Calculated properties

gaseous LaH3, name: lanthanum trihydride by ωB97M-V//ωB97X-D3(BJ) → contribution of lanthanum 5d atomic orbitals to the molecular orbital holding the excess electron in the relaxed anion 41 %, contribution of lanthanum 6s atomic orbitals to the molecular orbital holding the excess electron in the relaxed anion 31 %, proportion of the additional electron's orbital in the relaxed negative ion not described by the free atoms' occupied shells 26 %, RMS radius of the excess-electron orbital in the relaxed anion 2.6 angstrom
gaseous LaCl3(PH3), name: trichloro(phosphine)lanthanum by ωB97M-V//ωB97X-D3(BJ) → contribution of lanthanum 5d atomic orbitals to the molecular orbital holding the excess electron in the relaxed anion 49 %, contribution of lanthanum 6s atomic orbitals to the molecular orbital holding the excess electron in the relaxed anion 28 %, contribution of hydrogen 1s atomic orbitals to the molecular orbital holding the excess electron in the relaxed anion 4 %, proportion of the additional electron's orbital in the relaxed negative ion not described by the free atoms' occupied shells 14 %, RMS radius of the excess-electron orbital in the relaxed anion 2.4 angstrom